Within r2SCAN+rVV10, InMe3 adsorbed on hydroxylated rutile SnO2(110), with 4.7 terminal OH and 4.7 bridging OH per nm² (coverage 0.78 per nm², intact) (remark: not checked against measurements; depends on the slab's thickness; at best metastable, as a reacted form is lower in r2SCAN+rVV10) is found to have a ΔE_ads (negative means binding) of -0.89 eV.
SiMe3(NHSiMe3) adsorbed on a free monolayer of h-BN (coverage 0.74 per nm², intact) was studied in ωB97M-V//r2SCAN+rVV10 (remark: not checked against measurements), where its ΔE_ads (negative means binding) equals -0.60 eV.
Within r2SCAN+rVV10, H adatom on amorphous Ta2O5 with 4.7 OH/nm² (coverage 0.79 per nm²) (remark: not checked against measurements; one small patch, and a learned potential made the glass; the surface is metastable, as it has a lower form) is found to have a ΔE_ads (negative means binding) of -1.64 eV and a binding energy relative to ½ H2 (negative = more stable than ½ H2) of 0.69 eV.
MeNH2 adsorbed on α-cristobalite SiO2(101) with 4.9 single silanols per nm² (coverage 0.61 per nm², intact) was studied in rev-vdW-DF2//r2SCAN+rVV10 (remark: the same calculation in r2SCAN+rVV10 missed its lab check), where its ΔE_ads (negative means binding) equals -0.86 eV.
pyridine adsorbed on hydroxylated hexagonal La2O3(0001), with 10.0 OH per nm² (coverage 0.83 per nm², intact) was studied in rev-vdW-DF2//r2SCAN+rVV10 (remark: not checked against measurements; one of several forms of this termination; the surface is metastable, as it has a lower form), where its ΔE_ads (negative means binding) equals -0.62 eV.
AlMe3 adsorbed on GaN(10-10), with one F on each top Ga and one H on each top N (coverage 1.01 per nm², intact) was studied in HSE06-D3//r2SCAN+rVV10 (remark: not checked against measurements; counts from the monomer, though the vapour can be largely dimers; at best metastable, as a reacted form is lower in r2SCAN+rVV10), where its ΔE_ads (negative means binding) equals -1.14 eV.
RuH2(PF3)4/Ru(0001) was studied in r2SCAN+rVV10//rev-vdW-DF2 (remark: the same calculation in rev-vdW-DF2 missed its lab check; an adsorbed state has a lower form, perhaps behind a barrier; some starts fell apart, so it may be short-lived), where its binding energy to the surface (negative if bound) equals -1.07 eV and its formation energy relative to Ru(s), HF(g), PH3(g) and H2(g) equals -9.84 eV.
Within vdW-DF2, HfCp(NMe2)3 adsorbed on Mo(110), with half a layer of O in threefold hollows (2×1) (coverage 0.89 per nm², intact) (remark: not checked against measurements; at best metastable, as a reacted form is lower in r2SCAN+rVV10) is found to have a ΔE_ads (negative means binding) of -0.96 eV.
N2H4/fluorinated w-ZnO(10-10) (11.9 F nm⁻²) (coverage 0.75 per nm², intact) was studied in rev-vdW-DF2//r2SCAN+rVV10 (remark: not checked against measurements; the surface is metastable, as it has a lower form; a bond of the surface opens), where its ΔE_ads (negative means binding) equals -1.69 eV.
Within CCSD(T)-corrected RPA+rSE//r2SCAN+rVV10, NH3 adsorbed on Si(111), with one H on each top Si atom (coverage 0.87 per nm², intact) (remark: not checked against measurements) is found to have a ΔE_ads (negative means binding) of -0.12 eV.
Pd(111) with adsorbed O3 and no other surface species or termination layer (coverage 0.95 per nm², intact) was studied in vdW-DF2 (remark: the same calculation in r2SCAN+rVV10 missed its lab check; at best metastable, as a reacted form is lower in r2SCAN+rVV10), where its ΔE_ads (negative means binding) equals -1.81 eV.
Within r2SCAN+rVV10, RuCpEt(CO)2 adsorbed on bare Co(0001) (coverage 0.68 per nm², intact) (remark: this method missed its lab check; the program warned about an electronic state) is found to have a ΔE_ads (negative means binding) of -2.31 eV.
SiMe3(NMe2) adsorbed on bare cubic TaN(100), distorted (coverage 0.65 per nm², intact) was studied in r2SCAN+rVV10 (remark: this method missed its lab check; the thin slab distorts; the surface is metastable, as it has a lower form; at best metastable, as a reacted form is lower in r2SCAN+rVV10), where its ΔE_ads (negative means binding) equals -1.42 eV.
CH3CCH adsorbed on Si/Ti-terminated C54-TiSi2(131) (axes a < b < c) was studied in optB88-vdW//rev-vdW-DF2 (remark: the same calculation in rev-vdW-DF2 missed its lab check), where its binding energy to the surface (negative if bound) equals -2.75 eV and its formation energy relative to CH4(g) and H2(g) equals 2.02 eV.
Within r2SCAN+rVV10, AlEt2Cl adsorbed on hydroxylated α-Al2O3(0001), with 15.3 bridging OH per nm² (coverage 0.73 per nm², intact) (remark: not checked against measurements; counts from the monomer, though the vapour can be largely dimers) is found to have a ΔE_ads (negative means binding) of -2.05 eV.
RuCl3/RuSi(110) (CsCl-type, Ru/Si-terminated) was studied in optB88-vdW//rev-vdW-DF2 (remark: the same calculation in rev-vdW-DF2 missed its lab check), where its binding energy to the surface (negative if bound) equals -4.28 eV and its formation energy w.r.t. Ru(s) + HCl(g) + H2(g) equals -1.83 eV.
tBuOH adsorbed on hydroxylated monoclinic HfO2(-111), with 2.3 terminal OH and 2.3 bridging OH per nm² (coverage 0.76 per nm², intact) was studied in HSE06-D3//r2SCAN+rVV10 (remark: not checked against measurements), where its ΔE_ads (negative means binding) equals -1.45 eV.
Within RPBE//rev-vdW-DF2, adsorbed CH3CH2CH3 on Al-terminated Al3Ti(110) (remark: the same calculation in rev-vdW-DF2 missed its lab check) is found to have a binding energy to the surface (negative if bound) of 0.11 eV and a formation energy relative to CH4(g) and H2(g) of 1.72 eV.
Within rev-vdW-DF2//r2SCAN+rVV10, adsorbed NH2 on an unsupported WS2 monolayer (coverage 0.72 per nm², intact) (remark: not checked against measurements) is found to have a ΔE_ads (negative means binding) of -0.21 eV.
AlCl3 adsorbed on Ge(111), with one Cl on each top Ge atom (coverage 0.80 per nm², intact) was studied in RPBE-D3//r2SCAN+rVV10 (remark: not checked against measurements; counts from the monomer, though the vapour can be largely dimers), where its ΔE_ads (negative means binding) equals -0.26 eV.
adsorbed N2O on amorphous InGaZnO4 at an OH coverage of 6.9 groups per nm² (coverage 0.86 per nm², intact) was studied in ωB97M-V//r2SCAN+rVV10 (remark: not checked against measurements; one small patch, and a learned potential made the glass; the surface is metastable, as it has a lower form), where its ΔE_ads (negative means binding) equals -0.45 eV.
AlCl3 adsorbed on 4H-SiC(0001), with one H on each top Si atom (coverage 1.02 per nm², intact) was studied in HSE06-D3//r2SCAN+rVV10 (remark: not checked against measurements; counts from the monomer, though the vapour can be largely dimers), where its ΔE_ads (negative means binding) equals -0.68 eV.
N2H4 adsorbed on Hf/N-terminated HfN(100) was studied in optB88-vdW//rev-vdW-DF2 (remark: the same calculation in rev-vdW-DF2 missed its lab check; the program warned about an electronic state), where its binding energy to the surface (negative if bound) equals -1.50 eV and its formation energy relative to NH3(g) and H2(g) equals 0.38 eV.
TaI3 adsorbed on Si-terminated TaSi2(10-12) was studied in RPBE//rev-vdW-DF2 (remark: the same calculation in rev-vdW-DF2 missed its lab check; the surface itself rearranges), where its binding energy to the surface (negative if bound) equals -3.50 eV and its formation energy w.r.t. Ta(s) + HI(g) + H2(g) equals -3.50 eV.